First-principles data

- CaLaAl2Si2 [P-3m1], neutral Ca vacancy, 24-atom cell: PBEsol electronic density of states near the Fermi level (within about 0.4 eV) 0.465 states/eV per atom
- PbCdZn6Se8 [P-42m], neutral Zn-site vacancy (VZn) (site 2 of 3), 32-atom supercell: BEEF-vdW calculated largest eigenvalue gap in the neighborhood of the Fermi level 0.655 eV, calculated energy gap between occupied and unoccupied states 0.000 eV
- PtNi6Zn2 [C2/m], (100) surface, 7.6 Å film: HISS electronic density of states near the Fermi level (within about 0.2 eV) 0.203 states/eV per atom, spin polarization around the Fermi energy 6.75 %, highest spin magnetic moment among all atomic sites 0.990 Bohr magnetons
- ordered Hg0.5Zn0.5Se(100) surface [Pna21], slab thickness = 14.3 Å: Stillinger-Weber (force field) γ_surf 0.62 J/m^2
- CsRbPdSe2 [Imm2]: PBEsol mh* (harmonic average over directions) 1.028 m_0, modulus of rigidity (Hill average) 12.22 GPa, polycrystalline Young's modulus (Hill) 32.17 GPa, ν (Hill average) 0.316, isotropic aggregate VP 2.917 km/s
- Pt3Zn2 [R-3m]: LDA (remark: doubtful: it includes the strain energy of another functional's geometry) ΔHf -0.34 eV/atom
- ZrRuCoGa [F-43m]: HSE06 (remark: doubtful: it includes the strain energy of another functional's geometry) ΔHf -0.57 eV/atom
- MgMnVP2O8F2 [P-1], neutral F vacancy, 30-atom cell: r2SCAN mean radial shift ⟨Δr⟩ of the defect's first neighbours (negative if inward) 0.181 angstrom, displacement d_max of the most displaced host atom 0.286 angstrom